{"formula": "sapphire (Al2O3)", "case": "zinc substituting for aluminum paired with carbon substituting for aluminum (Zn_Al–C_Al), charge +1, spin 1/2, about C1 symmetry, nucleus: O with 4 Al at 1.87 to 2.02 Å, 2.53 Å from the atom with the most spin", "xc": "r2SCAN on HSE06 geometries", "electric quadrupole interaction constant eQV_zz/h of O-17 [MHz]": 1.00, "integrated spin magnetization in the atom's Voronoi volume [electrons]": 0.091}
{"formula": "ordered Hf0.5Zr0.5O2", "sg": "#7", "case": "scandium substituting for hafnium paired with aluminum substituting for zirconium (Sc_Hf–Al_Zr), polar orthorhombic phase, Hf and Zr in alternate (001) planes, charge -1, spin 1/2, about C1 symmetry, nucleus: O with 1 Al at 1.94 Å, 1 Sc at 2.41 Å and 1 Zr at 2.41 Å, with the most spin", "xc": "r2SCAN on HSE06 geometries", "remark": "this charge is never the stable one", "electric quadrupole interaction constant eQV_zz/h of O-17 [MHz]": -12.8, "integrated spin magnetization in the atom's Voronoi volume [electrons]": 0.794}
{"formula": "monoclinic ZrO2", "case": "lanthanum substituting for zirconium paired with chlorine substituting for oxygen (La_Zr–Cl_O), charge -1, spin 1/2, on the O site with 3 Zr at a mean 2.09 Å, about C1 symmetry, nucleus: O with 4 Zr at 2.11 to 2.38 Å, 2.13 Å from the atom with the most spin", "xc": "DFT-HSE06", "remark": "the sign means little, as η is near 1", "electric quadrupole interaction constant eQV_zz/h of O-17 [MHz]": 0.51, "nuclear quadrupole coupling asymmetry η": 0.90}
{"formula": "ZnO", "case": "zinc monovacancy paired with sulfur substituting for oxygen (V_Zn–S_O), charge +1, spin 1/2, about C1 symmetry, nucleus: O with 3 Zn at 1.94 to 1.96 Å, 2.44 Å from the atom with the most spin", "xc": "r2SCAN on HSE06 geometries", "electric quadrupole interaction constant eQV_zz/h of O-17 [MHz]": -2.81, "integrated spin magnetization in the atom's Voronoi volume [electrons]": 0.273}
{"formula": "MgO", "sg": "Fm-3m", "case": "Na on Mg's site next to Ti on Mg's site, charge 0, spin 1/2, about Cs symmetry, nucleus: O with 4 Mg at 2.02 to 2.15 Å, 1 Ti at 2.05 Å and 1 Na at 2.23 Å, 2.05 Å from the atom with the most spin", "xc": "r2SCAN on HSE06 geometries", "electric quadrupole interaction constant eQV_zz/h of O-17 [MHz]": -1.18, "integrated spin magnetization in the atom's Voronoi volume [electrons]": 0.026}
{"formula": "zircon-type HfSiO4", "case": "vanadium substituting for hafnium, charge 0, spin 1/2, about D2d symmetry, nucleus: O with 1 Si at 1.63 Å and 2 Hf at 2.12 to 2.26 Å, 4.33 Å from the atom with the most spin, mean of 8 alike", "xc": "DD-PBE0 on HSE06 geometries", "remark": "the sign means little, as η is near 1", "electric quadrupole interaction constant eQV_zz/h of O-17 [MHz]": -2.90}
{"formula": "anatase TiO2", "sg": "#141", "case": "cobalt substituting for titanium (Co_Ti), charge +2, spin 3/2, about C1 symmetry, nucleus: O with 3 Ti at 1.91 to 2.00 Å, 4.21 Å from the atom with the most spin, mean of 2 alike", "xc": "DD-PBE0 on HSE06 geometries", "remark": "a lower, rearranged state exists; the sign means little, as η is near 1", "electric quadrupole interaction constant eQV_zz/h of O-17 [MHz]": -1.08}
{"formula": "ferroelectric orthorhombic HfO2", "case": "zirconium substituting for hafnium paired with silicon substituting for hafnium (Zr_Hf–Si_Hf), charge -1, spin 1/2, about C1 symmetry, nucleus: O with 1 Si at 1.68 Å and 2 Hf at 2.17 to 2.22 Å, 1.68 Å from the atom with the most spin", "xc": "DFT-HSE06", "remark": "the electron may be partly the host's own; the sign means little, as η is near 1", "electric quadrupole interaction constant eQV_zz/h of O-17 [MHz]": 3.26, "nuclear quadrupole coupling asymmetry η": 0.98}
{"formula": "AlN", "case": "silicon substituting for aluminum paired with oxygen substituting for nitrogen (Si_Al–O_N), charge +1, spin 1/2, about Cs symmetry, nucleus: O with 3 Al at 1.82 Å, part of the defect, 2.6 Å from the atom with the most spin", "xc": "r2SCAN on HSE06 geometries", "remark": "this charge is never the stable one", "electric quadrupole interaction constant eQV_zz/h of O-17 [MHz]": 2.99, "integrated spin magnetization in the atom's Voronoi volume [electrons]": 0.156}
{"formula": "tetragonal SrTiO3", "sg": "#140", "case": "zinc substituting for titanium (Zn_Ti), charge -1, spin 1/2, about C1 symmetry, nucleus: O with 2 Ti at 1.89 to 2.08 Å and 3 Sr at 2.70 to 2.79 Å, 5.1 Å from the atom with the most spin", "xc": "PBEsol on HSE06 geometries", "remark": "this charge is never the stable one; some of the distortion may be the host's own; the sign means little, as η is near 1", "electric quadrupole interaction constant eQV_zz/h of O-17 [MHz]": 1.05}
{"formula": "α-quartz SiO2", "case": "sulfur substituting for oxygen paired with hafnium substituting for silicon (S_O–Hf_Si), charge +3, spin 1/2, about C1 symmetry, nucleus: O with 2 Si at 1.59 to 1.64 Å, 3.01 Å from the atom with the most spin", "xc": "r2SCAN on HSE06 geometries", "electric quadrupole interaction constant eQV_zz/h of O-17 [MHz]": -5.65, "integrated spin magnetization in the atom's Voronoi volume [electrons]": 0.013}
{"formula": "β-Ga2O3", "case": "lithium in an interstitial position paired with calcium substituting for gallium (Li_i–Ca_Ga), charge +1, spin 1/2, on the Ga site with 6 O at a mean 2.00 Å, about C1 symmetry, nucleus: O with 2 Ga at 1.91 to 2.07 Å and 1 Ca at 2.31 Å, with the most spin", "xc": "r2SCAN on HSE06 geometries", "electric quadrupole interaction constant eQV_zz/h of O-17 [MHz]": -11.4, "integrated spin magnetization in the atom's Voronoi volume [electrons]": 0.716}